DFT results

formula, system, theory, remark, result
"Rh(111) surface carrying 8.0 adsorbed nitrogen atoms per nm², with no termination before adsorption", "reaction NH3(g) → N(surface) + 3/2 H2(g), cell area 0.75 nm²", r2SCAN+rVV10, this method missed its lab check; r2SCAN+rVV10's magnetism here may be an artefact, average reaction energy from zero to this coverage 0.90 eV
"ZrN(100), starting from the clean surface, with 4.8 N per nm² each exchanged for 2 O", "reaction N(surface) + 2 H2O(g) → 2 O(surface) + NH3(g) + 1/2 H2(g), cell area 0.84 nm²", RPBE//r2SCAN+rVV10, "not checked against measurements; a rebuilt layer, which a real surface needn't reach", average reaction energy from zero to this coverage -1.99 eV; ΔEr averaged over the coverage interval starting at 2.4 nm⁻² and ending at this coverage -2.39 eV
"mixed Cl/F-terminated Ge(100)-(2×1), made from the one-Cl-per-dimer-atom surface by replacing 4.7 Cl per nm² with F", "reaction Cl(surface) + 1/2 F2(g) → F(surface) + 1/2 Cl2(g), cell area 1.28 nm²", RPBE//r2SCAN+rVV10, r2SCAN+rVV10 missed its lab check on metals, average reaction energy from zero to this coverage -1.55 eV
"Pd(111) surface carrying 15.3 adsorbed chlorine atoms per nm², with no termination before adsorption", "reaction Cl(g) → Cl(surface), cell area 0.79 nm²", rev-vdW-DF2//r2SCAN+rVV10, "r2SCAN+rVV10 missed its lab check; a rebuilt layer, which a real surface needn't reach; its electronic state is in doubt; r2SCAN+rVV10's magnetism here may be an artefact", average reaction energy from zero to this coverage -2.50 eV
"initially clean, unterminated 4H-SiC(112̄0) after adsorbing 1.9 nm⁻² of F", "reaction 1/2 F2(g) → F(surface), cell area 1.07 nm²", RPBE//r2SCAN+rVV10, r2SCAN+rVV10 missed its lab check on metals, average reaction energy from zero to this coverage -4.13 eV
8.2 H atoms nm⁻² on initially bare Si₀.₅Ge₀.₅(100) with p(2×2) buckled dimers, "reaction 1/2 H2(g) → H(surface), cell area 1.23 nm²", RPBE//r2SCAN+rVV10, "r2SCAN+rVV10 missed its lab check on metals; a rebuilt layer, which a real surface needn't reach; one random arrangement of the alloy", average reaction energy from zero to this coverage -0.46 eV; ΔEr averaged over the coverage interval starting at 6.5 nm⁻² and ending at this coverage 0.08 eV
"β-Si3N4(10-10) with 4.5 NH2 and 4.5 NH per nm², after adsorbing 1.5 HCl per nm²", "reaction HCl(g) → HCl(surface, split or whole), 1.32 nm² cell", r2SCAN+rVV10, not checked against measurements, average reaction energy from zero to this coverage -1.42 eV; ΔEr averaged over the coverage interval starting at 0.8 nm⁻² and ending at this coverage -1.32 eV
"initially bare Nb(110), after adsorbing 1.1 O per nm²", "reaction O(g) → O(surface), 0.92 nm² cell", RPBE//r2SCAN+rVV10, r2SCAN+rVV10 missed its lab check, average reaction energy from zero to this coverage -7.31 eV
bixbyite Y₂O₃(111) − 1.5 O/nm² + 1.5 S/nm² (exchange on the bare surface), "reaction O(surface) + H2S(g) → S(surface) + H2O(g), cell area 1.94 nm²", HSE06//r2SCAN+rVV10, not checked against measurements, average reaction energy from zero to this coverage -0.33 eV; ΔEr averaged over the coverage interval starting at 0.5 nm⁻² and ending at this coverage -0.29 eV
"Ru(101̄0) surface carrying 13.1 adsorbed hydrogen atoms per nm², with no termination before adsorption", "reaction H(g) → H(surface), cell area 0.92 nm²", rev-vdW-DF2//r2SCAN+rVV10, r2SCAN+rVV10 missed its lab check; r2SCAN+rVV10's magnetism here may be an artefact, average reaction energy from zero to this coverage -2.97 eV
"initially bare W(110), after adsorbing 3.5 N per nm²", "reaction 1/2 N2(g) → N(surface), 0.85 nm² cell", RPBE//r2SCAN+rVV10, r2SCAN+rVV10 missed its lab check, average reaction energy from zero to this coverage -1.66 eV; ΔEr averaged over the coverage interval starting at 1.2 nm⁻² and ending at this coverage -1.71 eV
reconstructed C54 TiSi₂(001) slab with 5.1 Br per nm² adsorbed, "reaction HBr(g) → Br(surface) + 1/2 H2(g), cell area 1.57 nm²", RPBE//r2SCAN+rVV10, "not checked against measurements; a rebuilt layer, which a real surface needn't reach", average reaction energy from zero to this coverage -1.49 eV
initially clean α-MoO₃(010) after 1:2 replacement of oxygen by chlorine (0.8 O nm⁻² replaced), "reaction O(surface) + 2 HCl(g) → 2 Cl(surface) + H2O(g), cell area 1.29 nm²", rev-vdW-DF2//r2SCAN+rVV10, "not checked against measurements; a rebuilt layer, which a real surface needn't reach; the slab may be too thin", average reaction energy from zero to this coverage 0.60 eV
"SrO-terminated tetragonal SrTiO₃(001), hydroxylated and reconstructed, with bridging OH (two Sr each) and lattice OH, and F in place of 5.0 OH per nm²", "reaction OH(surface) + HF(g) → F(surface) + H2O(g), cell area 1.21 nm²", RPA@PBEsol//r2SCAN+rVV10, not checked against measurements, average reaction energy from zero to this coverage -0.65 eV
"diamond(111), with one H on each top C atom, after adsorbing 18.3 O per nm²", "reaction 1/2 O2(g) → O(surface), cell area 0.88 nm²", HSE06//r2SCAN+rVV10, r2SCAN+rVV10 missed its lab check on metals, average reaction energy from zero to this coverage -1.36 eV; ΔEr averaged over the coverage interval starting at 9.1 nm⁻² and ending at this coverage -1.01 eV
"I/Si(111), coverage 7.8 I nm⁻², adsorbed on the clean 2×2 adatom/rest-atom reconstruction", "reaction 1/2 I2(g) → I(surface), cell area 1.53 nm²", r2SCAN+rVV10, "this method missed its lab check on metals; a rebuilt layer, which a real surface needn't reach", average reaction energy from zero to this coverage -1.70 eV; ΔEr averaged over the coverage interval starting at 5.2 nm⁻² and ending at this coverage -1.19 eV
"structurally rearranged, initially clean (001) face of monoclinic ZrO₂ with 2.8 oxygen atoms per square nanometer each replaced by 2 Cl", "reaction O(surface) + 2 HCl(g) → 2 Cl(surface) + H2O(g), cell area 1.07 nm²", r2SCAN+rVV10, "not checked against measurements; a rebuilt layer, which a real surface needn't reach", average reaction energy from zero to this coverage -1.97 eV; ΔEr averaged over the coverage interval starting at 0.9 nm⁻² and ending at this coverage -1.45 eV
"initially clean anatase TiO₂(001) after substitution of 5.5 O atoms per nm², each by 2 Cl", "reaction O(surface) + 2 HCl(g) → 2 Cl(surface) + H2O(g), cell area 1.28 nm²", RPBE//r2SCAN+rVV10, "not checked against measurements; a rebuilt layer, which a real surface needn't reach; the starting surface has a lower form", average reaction energy from zero to this coverage -0.78 eV; ΔEr averaged over the coverage interval starting at 3.1 nm⁻² and ending at this coverage -0.21 eV
initially bare m-WO₃(001) after substitution of 0.9 O/nm² by 2 Cl per O removed, "reaction O(surface) + 2 HCl(g) → 2 Cl(surface) + H2O(g), cell area 1.08 nm²", rev-vdW-DF2//r2SCAN+rVV10, not checked against measurements, average reaction energy from zero to this coverage -0.28 eV
rearranged hydroxyl-terminated (OH) hexagonal La₂O₃(0001) slab after HCl adsorption at 5.0 molecules nm⁻², "reaction HCl(g) → HCl(surface, split or whole), cell area 1.20 nm²", RPBE//r2SCAN+rVV10, "not checked against measurements; a rebuilt layer, which a real surface needn't reach", average reaction energy from zero to this coverage -1.71 eV; ΔEr averaged over the coverage interval starting at 3.3 nm⁻² and ending at this coverage -1.97 eV
"initially bare GaAs(110), after adsorbing 13.3 F per nm²", "reaction 1/2 F2(g) → F(surface), 1.35 nm² cell", r2SCAN+rVV10, "this method missed its lab check on metals; a rebuilt layer, which a real surface needn't reach", average reaction energy from zero to this coverage -3.54 eV; ΔEr averaged over the coverage interval starting at 11.8 nm⁻² and ending at this coverage -3.62 eV
"Ir(100) surface carrying 0.9 adsorbed iodine atoms per nm², with no termination before adsorption", "reaction 1/2 I2(g) → I(surface), cell area 1.18 nm²", r2SCAN+rVV10, this method missed its lab check, average reaction energy from zero to this coverage -2.79 eV
"GaN(101̄0) terminated by one F per top Ga and one H per top N, with 6.1 N/nm² substituted by 3 F apiece", "reaction N(surface) + 3 HF(g) → 3 F(surface) + NH3(g), cell area 0.99 nm²", HSE06//r2SCAN+rVV10, not checked against measurements, average reaction energy from zero to this coverage -1.42 eV; ΔEr averaged over the coverage interval starting at 4.1 nm⁻² and ending at this coverage -2.02 eV
"initially bare α-Al2O3(1-102), after replacing 6.6 O per nm² by S", "reaction O(surface) + H2S(g) → S(surface) + H2O(g), 1.22 nm² cell", (RPA+rSE)@PBEsol//r2SCAN+rVV10, "not checked against measurements; a rebuilt layer, which a real surface needn't reach", average reaction energy from zero to this coverage 0.91 eV
"initially bare Al(100), after adsorbing 12.6 I per nm²", "reaction 1/2 I2(g) → I(surface), 1.27 nm² cell", r2SCAN+rVV10, "this method missed its lab check; a lower structure may exist; a rebuilt layer, which a real surface needn't reach", average reaction energy from zero to this coverage -1.30 eV; ΔEr averaged over the coverage interval starting at 9.4 nm⁻² and ending at this coverage -0.84 eV
"Au(111) surface carrying 4.6 adsorbed fluorine atoms per nm², with no termination before adsorption", "reaction F(g) → F(surface), cell area 0.87 nm²", rev-vdW-DF2//r2SCAN+rVV10, r2SCAN+rVV10 missed its lab check, average reaction energy from zero to this coverage -2.85 eV
"initially bare NiSi(010), in the setting Pnma, whose b is the shortest axis, after adsorbing 28.3 O per nm²", "reaction 1/2 O2(g) → O(surface), 1.13 nm² cell", r2SCAN+rVV10, "not checked against measurements; a rebuilt layer, which a real surface needn't reach; r2SCAN+rVV10's magnetism here may be an artefact; the starting surface has a lower form", average reaction energy from zero to this coverage -4.01 eV; ΔEr averaged over the coverage interval starting at 21.3 nm⁻² and ending at this coverage -3.93 eV
initially clean amorphous InGaZnO₄ with 7.7 O atoms per nm² replaced by S, "reaction O(surface) + H2S(g) → S(surface) + H2O(g), cell area 1.16 nm²", rev-vdW-DF2//r2SCAN+rVV10, "not checked against measurements; a rebuilt layer, which a real surface needn't reach; one patch of a glass that a learned potential made; the slab may be too thin", average reaction energy from zero to this coverage -1.00 eV; ΔEr averaged over the coverage interval starting at 6.0 nm⁻² and ending at this coverage -0.90 eV
"F-substituted AlN(0001) (6.0 N per nm² → 3 F each, F/Al_top = 3/4)", "reaction N(surface) + 3/2 F2(g) → 3 F(surface) + 1/2 N2(g), cell area 1.00 nm²", rev-vdW-DF2//r2SCAN+rVV10, "not checked against measurements; a rebuilt layer, which a real surface needn't reach; the polar slab has an unscreened field", average reaction energy from zero to this coverage -11.17 eV
N/InP(110) with 1.4 N atoms nm⁻² adsorbed on the originally clean surface, "reaction NH3(g) → N(surface) + 3/2 H2(g), cell area 1.47 nm²", HSE06//r2SCAN+rVV10, "r2SCAN+rVV10 missed its lab check on metals; a rebuilt layer, which a real surface needn't reach; this coverage is unstable against its neighbours, or a lower structure was missed", average reaction energy from zero to this coverage 1.95 eV
"initially bare amorphous HfO2, after adsorbing 7.5 HCl per nm²", "reaction HCl(g) → HCl(surface, split or whole), 1.20 nm² cell", HSE06//r2SCAN+rVV10, "not checked against measurements; a rebuilt layer, which a real surface needn't reach; one patch of a glass that a learned potential made", ΔEr averaged over the coverage interval starting at 5.0 nm⁻² and ending at this coverage -0.65 eV
"VN(100), starting from the clean surface, with 6.0 N per nm² each exchanged for 3 Cl", "reaction N(surface) + 3/2 Cl2(g) → 3 Cl(surface) + 1/2 N2(g), cell area 0.67 nm²", r2SCAN+rVV10, "not checked against measurements; a rebuilt layer, which a real surface needn't reach; its electronic state is in doubt", average reaction energy from zero to this coverage -4.25 eV